{"formula": "Si: the Si(001) surface with 1 Ge and 2 Si added, structure 8c4f72", "xc": "DFT-r2SCAN", "net change in energy since the start [eV]": -0.44}